Calculated properties

| Compound | Case | Functional | Remark | Result |
|---|---|---|---|---|
| α-cristobalite SiO2(101) at a hydroxyl coverage of 4.9 nm⁻² (one OH per silanol Si) | reaction O-H* + GeCl4 + pyridine → O-GeCl3* + pyridine·HCl (first ligand exchange), 1.63 nm² cell | r2SCAN+rVV10 | this method missed its lab check on barriers | activation energy from the adsorbed state 0.50 eV; energy of the transition state with respect to the infinitely separated reactants -0.90 eV; backward barrier from an intermediate 0.88 eV; maximum rise in energy from any state to a later one on the full reaction and desorption profile 1.44 eV |
| (0001) surface of β-Si3N4 terminated by OH (6.0 nm⁻²) and NH (6.0 nm⁻²) | etch step (*N)2Si(OH)2 + H2O(g) → (*N)Si(OH)3 + *NH (H2O breaking the Si-N back bond; once the site has reacted with 1 H2O; the site also has a dative bond to *NH2), 1.50 nm² cell | RPBE//r2SCAN+rVV10 | r2SCAN+rVV10 missed its lab check on barriers; a higher saddle may lie on the way; includes the relief of any strain from the step before; the surface is metastable, as it has a lower form | activation energy from the adsorbed state 1.46 eV; ETS (relative to separated reactants) 0.98 eV |